DFT results

LiTe3 in Im-3m, (110) surface; r2SCAN+rVV10; E_vac − EF 4.99 eV